Computed values

formula & symmetry & functional & max. long-lived d moment (PM state) [μ_B] & largest instantaneous d-shell moment m$_{inst}$ [μ_B] \\
\hline
NiO & R$\bar{3}$m, no. 166 & PBEsol+DMFT & 1.878 & 1.908 \\
H$_{6}$LaNaRu & F$\bar{4}$3m, no. 216 & PBEsol+DMFT & 0.000 & 1.287 \\